* MoCo3 [Pm-3m, cubic]: WC D(E) averaged from about 0.4 eV below to about 0.4 eV above EF 0.992 states/eV per atom, spin polarisation of the electronic states near the Fermi level -0.58 %, highest spin moment of any atom 0.136 μ_B
* ZrTi [P-6m2], 1 + 1 superlattice: HSE06 D(E) averaged from about 0.4 eV below to about 0.4 eV above EF 0.712 states/eV per atom